Simulation summary

When monoclinic MgCdHg$_{2}$S$_{4}$ (Pm) is calculated with AM05, the average electron effective mass is 0.11 m0.